crystal & space group & method & abs(C_Q) for As [MHz] & highest zero-field quadrupole resonance frequency of the As nuclei [MHz] \\
\hline
BiTl2AsTe4 & P2/m & r2SCAN+rVV10 & 14.4 & 8.02 \\